{"formula": "SrAu2Zn3", "sg": "P6/mmm", "case": "wavelength: 633, thickness: 10", "xc": "PBEsol, for the best-conducting or the mean polarisation", "first plasmon energy E_p (best-conducting or mean polarisation) [eV]": 8.50}
{"formula": "CaZnGa", "sg": "P-6m2", "case": "wavelength: 350, thickness: 10", "xc": "PBEsol, for the best-conducting or the mean polarisation", "remark": "above a zero of ε1 at 2.48 eV that is too damped to count", "first plasmon energy E_p (best-conducting or mean polarisation) [eV]": 12.03}
{"formula": "1T-niobium(IV) selenide", "sg": "P-3m1", "xc": "r2SCAN, for the best-conducting or the mean polarisation", "first plasmon energy E_p (best-conducting or mean polarisation) [eV]": 20.40}
{"formula": "delta-niobium(III) nitride", "xc": "r2SCAN, for the best-conducting or the mean polarisation", "first plasmon energy E_p (best-conducting or mean polarisation) [eV]": 16.24}
{"formula": "LuNiGa4", "sg": "Cmcm", "xc": "r2SCAN, for the best-conducting or the mean polarisation", "first plasmon energy E_p (best-conducting or mean polarisation) [eV]": 14.83}
{"formula": "SrPtIn4", "sg": "Cmcm", "xc": "r2SCAN, for the best-conducting or the mean polarisation", "first plasmon energy E_p (best-conducting or mean polarisation) [eV]": 11.41}
{"formula": "CaInSe2", "sg": "P4/nmm", "case": "wavelength: 633, thickness: 10", "xc": "PBEsol, for the best-conducting or the mean polarisation", "first plasmon energy E_p (best-conducting or mean polarisation) [eV]": 1.59, "threshold energy for interband transitions to give ε″ = 1 (most conductive or averaged polarisation) [eV]": 1.73}
{"formula": "Ca2Pd", "sg": "I4/mmm", "case": "wavelength: 633, thickness: 10", "xc": "PBEsol, for the best-conducting or the mean polarisation", "first plasmon energy E_p (best-conducting or mean polarisation) [eV]": 2.54}